DFT results

* amorphous HfO2 with 6.7 OH per 100 Å² of surface, reaction [C6H5N]H* + ZnEt2 → [C6H5N]ZnEt* + C2H6 (ZnEt2 = diethylzinc) at a full inhibitor layer of aniline (bound by aniline + OH* → C6H6N* + H2O; 4.2 per nm²), in-plane cell area 1.19 nm²: HSE06-D3(BJ)//r2SCAN+rVV10 (remark: not checked against measurements; one patch of a glass that a learned potential made) TS energy relative to separated reactants 1.23 eV, transition-state energy relative to the adsorbed state 1.85 eV, reaction energy before product desorption, relative to the separated reactants -0.30 eV, ΔE_rxn (separated reactants → separated products) -0.35 eV
* clean W(110), reaction [C6H5N]H* + Hf(NEtMe)4 → [C6H5N]Hf(NEtMe)3* + HNEtMe (Hf(NEtMe)4 = tetrakis(ethylmethylamido)hafnium) at a full inhibitor layer of aniline (bound by aniline → C6H6N* + ½ H2; 2.7 per nm²), in-plane cell area 1.48 nm²: r2SCAN+rVV10 (remark: not checked against measurements) TS energy relative to separated reactants -0.20 eV, transition-state energy relative to the adsorbed state 0.84 eV, reaction energy before product desorption, relative to the separated reactants -0.41 eV, ΔE_rxn (separated reactants → separated products) -0.47 eV
* clean Mo(110), reaction InCp → C5H4In* + H* (by C-H scission; InCp = (cyclopentadienyl)indium) at a full inhibitor layer of butanethiol (bound by BuSH → C4H9S* + ½ H2; 5.9 per nm²), less one molecule per cell,, in-plane cell area 1.54 nm²: rev-vdW-DF2//r2SCAN+rVV10 (remark: not checked against measurements; from a constrained structure, not a true saddle; the top may be a constrained point on the way into the layer) TS energy relative to separated reactants 0.36 eV, ΔE‡ shift of the TS level by the inhibitor (inhibited − uninhibited, best site on each) 2.35 eV
* Si0.5Ge0.5(100)-(2×1), with one H on each dimer atom, reaction Si-H* + MoOCl4 → Si-Cl* + MoHOCl3, 1.22 nm² cell: HSE06-D3(BJ)//r2SCAN+rVV10 with a ωB97M-V cluster correction (remark: r2SCAN+rVV10 missed its lab check on barriers; a higher saddle may lie on the way; a lower path may exist; one random arrangement of the alloy) TS energy relative to separated reactants -0.32 eV
* bare TiN(100), reaction MoO2(acac)2 → C10H13MoO6* + H* (by C-H scission, with the H going to the surface's N; MoO2(acac)2 = bis(acetylacetonato)dioxomolybdenum), 1.78 nm² cell: optB88-vdW//r2SCAN+rVV10 (remark: r2SCAN+rVV10 missed its lab check on barriers; crowded by its periodic images) TS energy relative to separated reactants -3.87 eV
* clean Cu(111), reaction Ru(PhEt)(Et-chd) → Ru(Et-chd)* + PhEt* (Ru(PhEt)(Et-chd) = (1-ethyl-1,4-cyclohexadiene)(ethylbenzene)ruthenium) at a full inhibitor layer of butanethiol (bound by BuSH → C4H9S* + ½ H2; 6.1 per nm²), in-plane cell area 1.48 nm²: optB88-vdW//r2SCAN+rVV10 (remark: not checked against measurements; a surface atom is drawn up, over an unknown barrier; its electronic state is in doubt; the top may be a constrained point on the way into the layer) TS energy relative to separated reactants 2.72 eV, ΔE‡ shift of the TS level by the inhibitor (inhibited − uninhibited, best site on each) 3.04 eV
* native oxide of Co metal (wurtzite CoO(0001) model, 5.7 bridging OH groups per nm²), reaction O-H* + Ru(EtCp)2 → O-Ru(EtCp)* + EtCpH (Ru(EtCp)2 = bis(ethylcyclopentadienyl)ruthenium) at a full inhibitor layer of butylphosphonic acid (bound by BuPO3H2 → PC4H10O3* + H*; 2.8 per nm²), in-plane cell area 1.40 nm²: rev-vdW-DF2//r2SCAN+rVV10 (remark: not checked against measurements; an unconfirmed saddle; this method nearly closes the oxide's gap) TS energy relative to separated reactants 3.38 eV, transition-state energy relative to the adsorbed state 4.25 eV, ΔE‡ shift of the TS level by the inhibitor (inhibited − uninhibited, best site on each) 2.34 eV
* native oxide of molybdenum, modeled as amorphous MoO3 with 4.1 OH per nm², reaction [C5H4N]H* + MoO2Cl2 → [C5H4N]MoO2Cl* + HCl at a full inhibitor layer of pyridine (bound by pyridine → C5H4N* + H*; 2.0 per nm²), in-plane cell area 1.46 nm²: rev-vdW-DF2//r2SCAN+rVV10 (remark: not checked against measurements; from a constrained structure, not a true saddle; one patch of a glass that a learned potential made) TS energy relative to separated reactants -0.37 eV